At the HSE level, a slab cut parallel to the (100) plane of Ta₄N₅ (roughly 14 angstroms thick) shows a calculated VBM–CBM gap of 0.00 eV.